DFT results

## Y$_3$Rh$_7$Si$_4$ (space group C2/m)
r²SCAN results
average QTAIM charge of Y: 1.75 e
average QTAIM charge of Rh: -0.94 e
average QTAIM charge of Si: 0.32 e

## C12H4B2Br2Cl4 (space group C2/c)
r2SCAN+rVV10 results
average QTAIM charge of C: -0.20 e
average QTAIM charge of H: 0.10 e
average QTAIM charge of B: 1.98 e
average QTAIM charge of Br: -0.62 e
average QTAIM charge of Cl: -0.19 e

## CsTlHI$_3$ (space group Cmcm)
r2SCAN+rVV10 results
average QTAIM charge of Cs: 0.82 e
average QTAIM charge of Tl: 0.60 e
average QTAIM charge of H: 0.10 e
average QTAIM charge of I: -0.51 e

## CsNa2Cd2F7 (space group I4/mmm)
r²SCAN results
average QTAIM charge of Cs: 0.92 e
average QTAIM charge of Na: 0.90 e
average QTAIM charge of Cd: 1.49 e
average QTAIM charge of F: -0.81 e

## Rb$_2$Ce(BO$_3$)$_2$ (space group R$\bar{3}$m)
r²SCAN results
average QTAIM charge of Rb: 0.86 e
average QTAIM charge of Ce: 2.47 e
average QTAIM charge of B: 2.40 e
average QTAIM charge of O: -1.50 e

## Sc$_2$Ni$_3$Pt$_3$ (space group Pmmm)
r²SCAN results
average QTAIM charge of Sc: 1.63 e
average QTAIM charge of Ni: -0.12 e
average QTAIM charge of Pt: -0.97 e

## CaPdGa$_2$Si (space group Cmcm)
r²SCAN results
average QTAIM charge of Ca: 1.41 e
average QTAIM charge of Pd: -1.02 e
average QTAIM charge of Ga: 0.08 e
average QTAIM charge of Si: -0.56 e

## MgVSi$_2$O$_6$ (space group C2/c)
r2SCAN+U results
average QTAIM charge of Mg: 1.77 e
average QTAIM charge of V: 1.56 e
average QTAIM charge of Si: 3.33 e
average QTAIM charge of O: -1.66 e

## K2YHfS4 (space group P2/m)
r²SCAN results
average QTAIM charge of K: 0.79 e
average QTAIM charge of Y: 1.95 e
average QTAIM charge of Hf: 2.09 e
average QTAIM charge of S: -1.41 e

## CsCrF4 (space group P-62m)
r2SCAN+U results
average QTAIM charge of Cs: 0.94 e
average QTAIM charge of Cr: 2.07 e
average QTAIM charge of F: -0.75 e

## Ag$_6$Ge$_2$O$_7$ (space group P2$_1$)
r²SCAN results
average QTAIM charge of Ag: 0.60 e
average QTAIM charge of Ge: 2.41 e
average QTAIM charge of O: -1.20 e

## LiAlO2 (space group I41/amd)
r²SCAN results
average QTAIM charge of Li: 0.89 e
average QTAIM charge of Al: 2.59 e
average QTAIM charge of O: -1.74 e

## AgSn$_2$Te$_4$ (space group R$\bar{3}$m)
r2SCAN+rVV10 results
average QTAIM charge of Ag: 0.18 e
average QTAIM charge of Sn: 0.78 e
average QTAIM charge of Te: -0.44 e

## C$_{10}$H$_{14}$B$_2$Cl$_4$N$_2$O$_4$Pt (space group P$\bar{1}$)
r2SCAN+rVV10 results
average QTAIM charge of N: -1.36 e
average QTAIM charge of H: 0.33 e
average QTAIM charge of Pt: 0.55 e
average QTAIM charge of B: 2.32 e
average QTAIM charge of C: 0.08 e
average QTAIM charge of O: -1.43 e

## LiTlY2S4 (space group Cmcm)
r²SCAN results
average QTAIM charge of Li: 0.87 e
average QTAIM charge of Tl: 0.65 e
average QTAIM charge of Y: 2.04 e
average QTAIM charge of S: -1.40 e

## FeAlF$_6$ (space group R$\bar{3}$)
r2SCAN+U results
average QTAIM charge of Fe: 2.21 e
average QTAIM charge of Al: 2.65 e
average QTAIM charge of F: -0.81 e